Hf2VSnSe8 [P2/m], sheet, 1 layer by GAM (remark: not the ground state; doubtful: it includes the strain energy of another functional's geometry) -> ΔHf -0.46 eV/atom
BaGaAl [P4/nmm] by rSCAN (remark: doubtful: it includes the strain energy of another functional's geometry) -> ΔHf -0.46 eV/atom
WTiMo2Te8 [P-6m2], neutral W_Mo, supercell size: 48 atoms, reference: pure elements by PET-OMAD-S (machine-learned potential) (remark: doubtful: it includes the strain energy of another functional's geometry) -> E_form 0.60 eV
Ga5Al3P5As3 [P1], Si_Al (next to 1 As, 1 Ga and 2 P), 1 of 6 replaced by PBEsol+D3(BJ) (remark: doubtful: it includes the strain energy of another functional's geometry) -> substitutional energy 0.82 eV
Ga3AlAs2Sb2 [Cmm2], neutral v_As, supercell size: 32 atoms, reference: pure elements by PET-OMat-S (machine-learned potential) -> E_form 2.90 eV
Ti2CoNiPt4Al4 [Cm] by DFT-HSE06 -> calculated energy gap 0.00 eV
MoPt2 [Immm] by vdW-DF3-opt1 (remark: doubtful: it includes the strain energy of another functional's geometry) -> ΔHf -0.39 eV/atom
cubic BaZrO3 [Pm-3m], Sc substituting for Ba, 1 in 8 by BEEF-vdW (remark: doubtful: the moment doesn't fit the electron count, so bands are partly filled on this k-mesh) -> total spin magnetic moment of the cell 0.542 Bohr magnetons, max. atomic spin moment ms 0.320 Bohr magnetons
InSbSe3, two-dimensional crystal by TPSS -> ionisation energy 5.28 eV
LuB12 [Fm-3m], (001) surface, 11.1 Å film by r²SCAN+rVV10 -> workfunction 5.53 eV [measured: LuB12 (phase not stated): work function = 4.3 eV (compact sample, effective value at 1900 K, thermionic emission)]
YNi2In [R-3m] by MACE-MPA-0 (machine-learned potential) (remark: without LO-TO splitting) -> highest Γ-point phonon frequency 182 cm^-1
La2RuNi3As4 [C222], Ga_As (site 2 of 3), 1 of 12 replaced by DFT-PBEsol -> substitutional energy 0.39 eV
Zr3Zn2O [P4132], (001) surface plane, thickness t = 7.2 Å by optPBE-vdW (remark: doubtful: it includes the strain energy of another functional's geometry) -> surface energy σ 1.76 J m⁻²
Ga2Al3P5 [C2], (100) surface plane, thickness t = 12.9 Å by HSE03 -> ionisation energy 5.43 eV
In5ScN6 [Pmm2] by MACE-MPA-0 (machine-learned potential) -> average volume per atom 15.9 Å3/atom
In4AlP4Sb [I-4m2], (100) surface plane, thickness t = 4.2 Å by DFT-PBEsol -> average nearest-neighbor distance 2.463 Å, film thickness t from the outermost nuclear positions 4.631 Å, minimum nearest-neighbour distance 2.287 Å